DFT results

Crystal	Symmetry	Method	Calculated bandgap energy [eV]
monoclinic ordered Ge1.5Si1.5N4	C2, monoclinic	GGA-PBEsol	2.9